r²SCAN ΔSCF predicts that an O atom (neighbours Ga at 1.84 Å (which has 4 O), Ga at 1.91 Å (5 O), Ga at 1.98 Å (5 O)) in amorphous Ga-Zn oxide (Ga:Zn = 5:1) (defect-free, quenched sample 5) (remark: not checked against measurements; a learned potential made the glass) has a core-level O 1s binding-energy shift (relative to its element's mean in the defect-free film) of -0.18 eV.

r2SCAN meta-GGA predicts that an α-In2Se3-structured Ga2O3 single layer (in a form with sixfold metals and the middle anion centred (AbCaB), on its own relaxed lattice) (remark: not checked against measurements) has an energy relative to the polar form of 81.55 meV per 5-atom cell.

r²SCAN+rVV10 gives the reaction Ga(C2H5)2* → GaH(C2H5)* + C2H4(g) (β-hydride elimination; the group's β H atom goes to the Ga atom that bore the alkyl) at the two atoms of one dimer (Ge-Ga(C2H5)2 and Ge-H) on otherwise H-terminated Ge(001)-(2×1) (periodic surface cell, 2.56 nm²) a length of the new H-Ga bond in the product of 1.56 Å.

r²SCAN on HSE06 geometries predicts that Al on B's site next to B on N's site in h-BN (P63/mmc) (at the measured lattice, charge +3, spin 1/2, about Cs symmetry, nucleus: N with 3 B at 1.52 Å and 1 Al at 1.98 Å, 4.0 Å from the atom with the most spin) has a quadrupole coupling eQVzz/h of ¹⁴N of 0.54 MHz and a net spin on the atom (in its Voronoi cell) of 0.020 electrons.

HSE06 on r²SCAN+rVV10 geometries predicts that a parallel bilayer of WSi2N4 in AbBcBbA BcCaCcB stacking (under a vertical pressure of 1 GPa, sites lettered from the bottom, anions in capitals) (remark: not checked against measurements) has a calculated band gap of 2.55 eV.

DD-PBE0 on HSE06 geometries predicts that a defect pair of sulfur replacing carbon and boron replacing silicon in 4H-carborundum (4H polytype, charge 0, spin 1/2, on the hexagonal site of C and the hexagonal site of Si, about Cs symmetry, nucleus: Si with 4 C at 1.88 to 1.89 Å, 3.1 Å from the atom with the most spin, mean of 2 alike) (remark: the cell is far too small for this state; sensitive to the k-mesh) has a net spin on the atom (in its Voronoi cell) of 0.017 electrons.

PBEsol on HSE06 geometries predicts that Ca on Al's site next to N on O's site in alpha-Al2O3 (R-3c) (charge -1, spin 1/2, about C1 symmetry, nucleus: Ca with 5 O at 2.07 to 2.29 Å and 1 N at 2.31 Å, part of the defect, 2.31 Å from the atom with the most spin) (remark: the isotropic part lacks core polarization) has an isotropic ⁴³Ca hyperfine coupling a of -13.0 MHz and an axial ⁴³Ca hyperfine coupling b (A∥ = a + 2b) of -4.84 MHz.

HSE06 ΔSCF on r²SCAN+rVV10 geometries gives a C atom (in C5H7O2; bonded to 3 H and C; C-C 1.49 Å) of reacted acetylacetone (enol) (split into C5H7O2 (on Hf) and H (on O)) on hydroxyl-covered m-HfO2(-111) with terminal OH at 2.3/nm², bridging OH at 2.3/nm² and H2O at 2.3/nm² (adsorbed at a surface density of 0.76 × 10¹⁴ per cm²) (remark: its lab check passed, but had no case like this; other products may be lower) a core-level C 1s binding energy (from the vacuum level of the adsorbate-free surface, calibrated to one measured line) of 289.61 eV.

rev-vdW-DF2 predicts that the reaction Co(CH2CHCH2)(CO)3(g) + 2 SiH3N(CH3)2(g) → CoSi2(s) + 5/2 C2H2(g) + 2 HCN(g) + 3 CO(g) + 8 H2(g) (remark: this method missed its lab check, putting depositions too far uphill) has an electronic reaction energy of 11.85 eV, a reaction free energy with each gas at 1 bar (200 °C) of 2.33 eV, a reaction free energy with each gas at 1 bar (300 °C) of 0.69 eV and a reaction free energy with each gas at 1 bar (400 °C) of -0.96 eV.

r²SCAN+rVV10 predicts that an MFM capacitor at 0 V (ferroelectric: Pca21 Hf0.5Zr0.5O2 (001), both electrodes: Si-terminated CoSi2 (001)) (ordered-alloy film of 12 cation layers, fluorite-structure CoSi2 strained to the film lattice, monodomain with sharp interfaces, polarization relative to the cubic fluorite phase) (remark: this method missed its lab check; the electrode is strained by up to 5.1%; includes any change in the interface's bonding) has a change in the electron barrier on polarization switching (pointing away from the electrode minus toward it) of -0.01 eV and an effective screening length of -0.001 Å.

HSE06 on r²SCAN geometries gives a Zn atom (neighbours O at 1.95, 2.00 and 2.00 Å; H at 1.68 Å; nearest metal In at 3.03 Å; 1.68 Å from the defect) at an O vacancy holding two H (charge 0; as two H on metals; the missing O was bonded to 2 In and 2 Zn; nearest metals Zn at 1.8 Å, In at 2.2 Å, In at 2.4 Å, Zn at 2.6 Å and Ga at 3.3 Å) in amorphous In-Ga-Zn oxide (In:Ga:Zn = 1:1:2) (remark: such values missed their lab check; a learned potential made the glass) a quadrupole coupling C_Q of ⁶⁷Zn of 20.6 MHz and a field-gradient asymmetry η of 0.59.

HSE06 ΔSCF on r²SCAN+rVV10 geometries gives a C atom (bonded to 3 H and C; 2.7 Å above the adsorbate-free surface's top heavy atom) of intact adsorbed AlEt3 on bare GaAs(110) (coverage 0.74 per nm²) (remark: its lab check passed, but had no case like this; partly dissociated, with a bond stretched by over 18%) a core-level C 1s binding energy (from the vacuum level of the adsorbate-free surface, calibrated to one measured line) of 289.94 eV.

HSE06 hybrid DFT predicts that Co on Ti's site in tetragonal SrTiO3 (I4/mcm) (charge 0, spin 1/2, about C1 symmetry, nucleus: O with 1 Co at 1.91 Å, 1 Ti at 1.98 Å and 4 Sr at 2.66 to 2.77 Å, 1.91 Å from the atom with the most spin) (remark: some of the distortion may be the host's own) has a net p spin on the atom (in its PAW sphere) of -0.042 electrons.

r2SCAN meta-GGA gives an In atom (bonded to 5 O; 3.33 Å from the defect) at an O vacancy (charge 0; the missing O was bonded to 2 In and 1 Ga; nearest metals Ga at 1.6 Å, In at 1.8 Å, In at 2.5 Å, In at 3.3 Å and In at 3.5 Å) in amorphous mixed oxide of indium, gallium and zinc in the atomic proportions 4:1:1 (remark: such values missed their lab check, which had only other elements; a learned potential made the glass) a quadrupole coupling C_Q of ¹¹⁵In of -241 MHz and a field-gradient asymmetry η of 0.73.

r²SCAN+rVV10 gives the clean Ir(100) surface after uptake of 20.4 Cl atoms/nm² (1.18 nm^2 surface supercell) (remark: a rebuilt layer, which a real surface needn't reach; r2SCAN+rVV10's magnetism here may be an artefact) a mean Bader charge before the modification (surface Ir bonded to 1 Cl of the added atoms) of -0.06 e, a mean Bader charge after the modification (surface Ir bonded to 1 Cl of the added atoms) of 0.18 e, a mean length of the intact back bonds to Ir before the modification (surface Ir bonded to 1 Cl of the added atoms) of 2.665 Å and a mean length of the intact back bonds to Ir after the modification (surface Ir bonded to 1 Cl of the added atoms) of 2.649 Å.

HSE06 hybrid DFT gives Ta adatom on a freestanding 2H-MoS2 monolayer (remark: the same atoms are lower as another defect; such sites, shapes and spins missed their lab check) a height of the Ta atom above the sheet's outer atomic plane (charge 0) of 0.21 Å, a Bader charge of the Ta atom (charge 0) of 1.42 e, a net spin moment (charge -1) of 0.0 μB, a distance from the Ta atom to its nearest neighbour, S (charge -1) of 2.32 Å, a height of the Ta atom above the sheet's outer atomic plane (charge -1) of 0.07 Å and a Bader charge of the Ta atom (charge -1) of 1.40 e.